Simulation summary

Compound	Space group	System	Functional	Remark	Result
Ti₅Si₃ (pentatitanium trisilicide)	P6₃/mcm, hexagonal	V_Si–N complex, nitrogen absorbed from gaseous N₂ at a site bordered by 4 Ti, counting the cost of creating the vacancy by moving one Si to its elemental phase	r2SCAN+rVV10 on rescaled r2SCAN geometries	not checked against measurements; a site further from the vacancy may bind it more	solution energy without ZPE correction 1.04 eV; solution energy including r2SCAN zero-point energy 1.02 eV
TaN (tantalum nitride)	P6̄2m, hexagonal	Ni substitutional on N, chemical-potential range limited by precipitation of the pure elements or by vacancies forming spontaneously, without other compounds as competing phases	RPBE on r2SCAN geometries	not checked against measurements; may not be converged with the cell's size	Ni impurity formation energy in the Ta-rich limit, referenced to bulk Ni 3.58 eV; Ni impurity formation energy in the N-rich limit, referenced to bulk Ni 5.54 eV
NbC (niobium carbide)	Fm3̄m, cubic	interstitial Zn atom	optB86b-vdW on r2SCAN geometries	not checked against measurements	E_sol(Zn) vs. bulk Zn 7.08 eV
excess Ta atom in non-crystalline Ta₂N	-	largest interstitial voids as initial sites, relaxed, arithmetic mean over sites	r2SCAN meta-GGA	not checked against measurements; a learned potential made the glass; the glass settled further at some sites	incorporation energy with respect to bulk Ta 0.14 eV
V₂N (divanadium nitride)	P3̄1m, trigonal	boron trapped by the vanadium vacancy, 1-fold N-coordinated B, relative to the defect-free host, chemical potentials of α-rhombohedral B and pure V	r2SCAN meta-GGA	not checked against measurements	solution energy without ZPE correction 3.07 eV
NbSi₂ (niobium disilicide)	P6₂22, hexagonal	Al substitutional on Nb	r2SCAN meta-GGA	not checked against measurements	defect formation energy of dissolved Al, chemical potentials fixed by bulk Al and bulk Nb 3.32 eV
excess Sc atom in non-crystalline Si₂N₂O	-	in charge state +1, E_F = (E_VBM + E_CBM)/2, averaged over the most favourable site per cell	r2SCAN+rVV10 on r2SCAN geometries	not checked against measurements; a learned potential made the glass; the guest binds to a flaw of the glass in some cells; the glass settled further in some cells	incorporation energy with respect to bulk Sc -2.24 eV; incorporation energy relative to an isolated Sc atom -6.44 eV
AuAl2	Fm-3m	Zn on Al's site, rich limits set by the pure elements or spontaneous vacancies, ignoring other compounds	optB86b-vdW on r2SCAN geometries	not checked against measurements	Zn impurity formation energy in the Au-rich limit, referenced to bulk Zn -0.23 eV; Zn impurity formation energy in the Al-rich limit, referenced to bulk Zn 0.43 eV
Ni₂Si (dinickel silicide)	Pnma, orthorhombic	Y substitutional on Ni, most stable of the symmetry-inequivalent sites, chemical-potential limits from the pure elements or the onset of spontaneous vacancies, other compounds neglected	PBEsol on r2SCAN geometries	not checked against measurements	Y impurity formation energy in the Ni-rich limit, referenced to bulk Y 2.14 eV; Y impurity formation energy in the Si-rich limit, referenced to bulk Y 1.20 eV
ZrB₂ (zirconium diboride)	P6/mmm, hexagonal	interstitial F atom, most stable position, F coordination: 3 Zr + 8 B, F source: F₂(g)	r2SCAN meta-GGA	not checked against measurements	solution energy without ZPE correction 2.64 eV; zero-point-corrected energy of solution ΔE_sol 2.71 eV
Ru (ruthenium)	P6₃/mmc, hexagonal	Os at a substitutional site	PBEsol on r2SCAN geometries	not checked against measurements	E_sol(Os) vs. bulk Os -0.03 eV
amorphous Ta3N5	-	one triplet O2 molecule, at one cell's lowest site, centred 2.7 Å from the nearest atom of the undisturbed glass, closest contact O to N 2.73 Å	PBE0-D3(BJ) on r2SCAN+rVV10 geometries	not checked against measurements; a learned potential made the glass; the search can miss sites where the gas takes an electron or reacts; for the intact gas, which may also react with the glass	E_sol (vs. free gas, < 0 if bound) -0.05 eV
excess Rh atom in non-crystalline Ge₂As₃Se₅	-	in charge state +3, E_F = (E_VBM + E_CBM)/2, averaged over the most favourable site per cell	PBEsol on r2SCAN geometries	not checked against measurements; a learned potential made the glass; the guest binds to a flaw of the glass in some cells; the glass settled further in some cells	incorporation energy with respect to bulk Rh 1.11 eV; incorporation energy relative to an isolated Rh atom -5.57 eV
excess Ag atom in non-crystalline Zr₂Al₂O₇	-	net charge 0, mean of per-cell minimum-energy sites	HSE06 on r2SCAN geometries	not checked against measurements; a learned potential made the glass; charge or spin leaves the guest in some cells	incorporation energy relative to an isolated Ag atom 0.87 eV
single La impurity atom in a bond-switched amorphous SiO₂ network at ordinary density	-	in charge state +1, E_F = (E_VBM + E_CBM)/2, averaged over the most favourable site per cell	DD-PBE0 on r2SCAN geometries	not checked against measurements; the glass is a bond-switching model	incorporation energy relative to an isolated La atom -5.64 eV
Ta₂N (ditantalum nitride)	P3̄1m, trigonal	interstitial Cr atom	PBEsol on r2SCAN geometries	not checked against measurements; it pushes an atom of N off its site	E_sol(Cr) vs. bulk Cr 6.30 eV
ZrN (zirconium nitride)	Fm3̄m, cubic	V_N–B complex, B uptake from B₂H₆ with H₂ evolution, at a site bordered by 6 Zr, counting the cost of creating the vacancy by moving one N to its elemental phase	r2SCAN meta-GGA	not checked against measurements	solution energy without ZPE correction 2.35 eV; zero-point-corrected energy of solution ΔE_sol 2.03 eV
NiAl (nickel monoaluminide)	Pm3̄m, cubic	interstitial I atom, lowest-energy site, I referenced to HI with H₂ as by-product	r2SCAN+rVV10 on rescaled r2SCAN geometries	not checked against measurements; the lowest interstitial has a host atom off its site, which may take a high barrier to reach; the small cell strains the interstitial, raising its energy	solution energy without ZPE correction 9.89 eV; solution energy including r2SCAN zero-point energy 9.90 eV
WC (tungsten carbide)	P6̄m2, hexagonal	interstitial Br atom, lowest-energy site, Br referenced to HBr with H₂ as by-product	r2SCAN+rVV10 on rescaled r2SCAN geometries	not checked against measurements; the small cell strains the interstitial, raising its energy	solution energy without ZPE correction 11.21 eV; solution energy including r2SCAN zero-point energy 11.24 eV
an extra Mg atom in borophosphosilicate glass with three B and two P to 14 Si	-	charge 0, mean over cells' lowest sites	DD-PBE0 on r2SCAN geometries	not checked against measurements; the glass is a bond-switching model	incorporation energy relative to an isolated Mg atom -3.07 eV
amorphous phase of MgAl₂O₄	-	one Ar atom, most favorable site in one cell, center to nearest glass atom 2.45 Å before insertion, shortest contact after insertion 2.56 Å for Ar–Al	r2SCAN+rVV10	not checked against measurements; a learned potential made the glass	E_sol (vs. free gas, < 0 if bound) 1.79 eV; zero-point correction to the dissolution energy 0.04 eV
excess Pt atom in non-crystalline Si₃N₄	-	in charge state +2, E_F = (E_VBM + E_CBM)/2, averaged over the most favourable site per cell	DD-PBE0 on r2SCAN geometries	not checked against measurements; a learned potential made the glass; the guest binds to a flaw of the glass in some cells	incorporation energy relative to an isolated Pt atom -2.02 eV
Ni3Si	Pm-3m	Ge on Ni's site	r2SCAN meta-GGA	not checked against measurements	defect formation energy of dissolved Ge, chemical potentials fixed by bulk Ge and bulk Ni 0.72 eV
Ti₂AlN	P6₃/mmc, hexagonal	Ir substitutional on N	r2SCAN meta-GGA	not checked against measurements	solution energy of Ir relative to bulk Ir and N₂ 7.73 eV
amorphous phase of Zr₂Al₂O₇	-	one N2 molecule, most favorable site in one cell, center to nearest glass atom 2.51 Å before insertion, shortest contact after insertion 2.16 Å for N–Al	r2SCAN on r2SCAN+rVV10 geometries	not checked against measurements; a learned potential made the glass; for the intact gas, which may also react with the glass	E_sol (vs. free gas, < 0 if bound) 1.25 eV
HfB₂ (hafnium diboride)	P6/mmm, hexagonal	Fe substitutional on B, chemical-potential range limited by precipitation of the pure elements or by vacancies forming spontaneously, without other compounds as competing phases	r2SCAN meta-GGA	not checked against measurements; may not be converged with the cell's size	Fe impurity formation energy in the Hf-rich limit, referenced to bulk Fe 2.74 eV; Fe impurity formation energy in the B-rich limit, referenced to bulk Fe 4.34 eV
Ta₄N₅	I4/m, tetragonal	Mn substitutional on N, most stable of the symmetry-inequivalent sites, chemical-potential limits from the pure elements or the onset of spontaneous vacancies, other compounds neglected	RPBE on r2SCAN geometries	not checked against measurements	Mn impurity formation energy in the Ta-rich limit, referenced to bulk Mn 1.02 eV; Mn impurity formation energy in the N-rich limit, referenced to bulk Mn 2.44 eV
Pt (platinum)	Fm3̄m, cubic	I–vacancy complex, vacancy creation plus I insertion beside 12 Pt, HI dissociating to supply I and give off H₂	PBEsol on rescaled r2SCAN geometries	not checked against measurements; run without spin, though r2SCAN would give the crystal moments	solution energy without ZPE correction 2.09 eV; solution energy including r2SCAN zero-point energy 2.09 eV
extra Ta atom in organosilicate glass (SiCOH) with CH₂ as a quarter of its bridges	-	net charge 0, mean of per-cell minimum-energy sites	r2SCAN meta-GGA	not checked against measurements; the glass is a bond-switching model	incorporation energy with respect to bulk Ta 3.76 eV; incorporation energy relative to an isolated Ta atom -4.16 eV
amorphous phase of Y₂O₃	-	one H2 molecule, most favorable site in one cell, center to nearest glass atom 1.78 Å before insertion, shortest contact after insertion 1.99 Å for H–O	r2SCAN on r2SCAN+rVV10 geometries	not checked against measurements; a learned potential made the glass; bonds of the glass change; for the intact gas, which may also react with the glass; counted from a lower form of the glass	E_sol (vs. free gas, < 0 if bound) 0.13 eV
excess Ti atom in non-crystalline Ga₂O₃	-	in charge state +4, E_F = (E_VBM + E_CBM)/2, averaged over the most favourable site per cell	r2SCAN meta-GGA	not checked against measurements; a learned potential made the glass	incorporation energy with respect to bulk Ti -6.81 eV; incorporation energy relative to an isolated Ti atom -11.45 eV
Ni₂Al₃	P3̄m1, trigonal	Na substitutional on Al, lowest-energy inequivalent site	PBEsol on r2SCAN geometries	not checked against measurements	defect formation energy of dissolved Na, chemical potentials fixed by bulk Na and bulk Al 3.07 eV